Computed values

Se vacancy with added 2 H near the interface of amorphous Al2O3 on monolayer WSe2, 1.6 Å into the monolayer WSe2 from interface 1; HSE06+D3(BJ) (remark: one site in one model; this method missed its lab check); isotropic hyperfine coupling constant A_iso of the 183W nucleus with the most spin density, charge state -2: 0.0 MHz